Simulation summary

r2SCAN+D4 predicts that AsSCl (space group P21/m) has a CBM effective mass of 0.45 m_e.
DFT-HSE06 predicts that B3GaAs4 (space group P3m1) has a calculated E_gap of 0.46 eV.
DFT-r2SCAN gives ZrSe (space group Cmcm) an electronic DOS in a window of about ±0.4 eV centered on the Fermi energy of 0.379 states/eV per atom and a relative total energy (P-6m2 phase taken as zero) of 103.2 meV per atom.
DFT-HSE06 predicts that InSnSb (space group P3m1) (-1.5% uniaxial deformation along [0001]) has a lowest ω_opt(Γ) (< 0 if imaginary) of 75.73 1/cm.
DFT-r2SCAN gives BaSrAg2Sb2 (space group P-3m1) a volume per atom of 30.2 Å^3/atom.
PET-OMat-S (machine-learned potential) gives Sn4S2SeTe (space group C2/m) (remark: without LO-TO splitting) a maximum zone-center phonon frequency (no LO-TO splitting) of 162 1/cm.
DFT-r2SCAN predicts that A15 niobium-germanium (-1.5% uniaxial deformation along [110]) (remark: doubtful) has a strain energy per atom of -1.054 meV per atom.
DFT-PBEsol gives Hf2IrCu (space group Fm-3m) (cell parameters taken from Hf2FeCu) a calculated E_gap of 0.00 eV.
DFT-PBEsol predicts that CdHgSe2 (space group I-42d) has a calculated E_gap of 0.00 eV.
PBE0-1/3 predicts that Ag2InBSe4 (space group I-4) has a calculated E_gap of 2.78 eV.
DFT (LDA) gives Cd3Zn2Te5 (space group Imm2) a direction-averaged hole mass m_h (harmonic mean) of 0.171 m_e.
DFT-HSE06 gives SrMgLa2 (space group Fm-3m) a C44 of 27.49 GPa and a Poisson's ratio (Hill) of 0.261.
Measurements on unstrained TiO2 (anatase, I41/amd) find a band gap of 3.25 eV. DD-r2SCANH gives baddeleyite-type titanium dioxide (space group P21/c) ([100]–[010] shear strain: +3%) a calculated E_gap of 3.97 eV.
DFT-r2SCAN predicts that Hf3NbC2N2 (space group P4/mmm) has an electronic DOS in a window of about ±0.2 eV centered on the Fermi energy of 0.284 states/eV per atom.
DFT-PBEsol gives HgMg3TeSe3 (space group Amm2) a direction-averaged hole mass m_h (harmonic mean) of 0.240 m_e, a Voigt–Reuss–Hill shear modulus of 14.03 GPa, a VRH-averaged elastic modulus E of 38.08 GPa, a maximum phonon frequency at Γ (simulation cell) of 300.2 1/cm, a ΔH_mix relative to HgMg3Te4 (Amm2) and HgMg3Se4 (Amm2) of -3.049 meV per atom and a Poisson's ratio (Hill) of 0.357.
optB88-vdW predicts that HfV3Si2C6 (space group P3m1) has an electronic DOS in a window of about ±0.4 eV centered on the Fermi energy of 0.533 states/eV per atom.
DFT-HSE06 predicts that AgHg2BTe4 (space group I-4) has a calculated E_gap of 0.55 eV.
BLYP gives AgTlGeH6 (space group P312) a formation enthalpy of 0.39 eV per atom.
r2SCAN+D3(BJ) gives Zr4N4At3Br (space group Fmm2) a CBM effective mass of 0.44 m_e.
DFT-PBEsol predicts that CoAu2CuSn2 (space group Immm) (+1.5% uniaxial strain along [100]) (remark: not the ground state) has a maximum first-shell Sn–neighbour separation r_max of 2.866 Å and a mean lateral strain ε_lat of -0.514 %.
DFT-PBEsol predicts that BaCu2SiTe3Se (space group Cm) has a volume per atom of 26.6 Å^3/atom.
DFT-r2SCAN predicts that MgZn2S3 (space group I-4m2) ([001]–[110] shear strain: +0.75%) has an average nearest-neighbor distance ⟨d_NN⟩ of 2.356 Å, a min. S–1NN distance of 2.341 Å and a maximum first-shell S–neighbour separation r_max of 2.428 Å.
DFT-PBEsol gives Ir2RhCo2 (space group Cmcm) an average distance between Ir and its 12 nearest neighbours of 2.606 Å.
DFT-r2SCAN gives BaCaI4 (space group Cmmm) a maximum phonon frequency at Γ (simulation cell) of 174.8 1/cm.